rev-vdW-DF2 run on reaction chd* → cyclo[CH2CHCHCHCHCH]* + H* on Ir(111) precovered with 2.9 CH2CHCH2 per nm², 1.03 nm² cell, chd: 1,3-cyclohexadiene (remark: this method missed its lab check on clean surfaces' barriers; the layer rearranges into a higher form than its reference, and a lower one may exist; any barrier to entering the layer is left out) finished: Ea,app (from the gas-phase reactant) = -1.24 eV
RPBE//rev-vdW-DF2 run on reaction Rh(cod)(Cp)* → Rh(Cp)* + cod* on Rh(111) precovered with 1.3 (Cp) per nm², 1.57 nm² cell, cod: 1,5-cyclooctadiene (remark: DFT didn't follow the whole path) finished: Ea,app (from the gas-phase reactant) = 2.66 eV
optB88-vdW//rev-vdW-DF2 run on reaction Mo(PhEt)2* → Mo(cyclo[C(CHCH3)CHCHCHCHCH])(PhEt)* + H* on Mo(321) precovered with 5.4 CO per nm², 1.67 nm² cell, PhEt: ethylbenzene (remark: the same calculation in rev-vdW-DF2 missed its lab check on clean surfaces' barriers; the barrier may be too low, as DFT didn't follow the whole path) finished: Ea,app (from the gas-phase reactant) = -3.50 eV, change in transition-state energy from the clean surface, with both energies relative to the gas = 1.52 eV
optB88-vdW//rev-vdW-DF2 run on reaction RuCp2* → Ru(Cp)* + (Cp)* on Ru(10-11) (remark: the same calculation in rev-vdW-DF2 missed its lab check; the saddle is mainly another motion than the bond's breaking) finished: Ea,app (from the gas-phase reactant) = -0.03 eV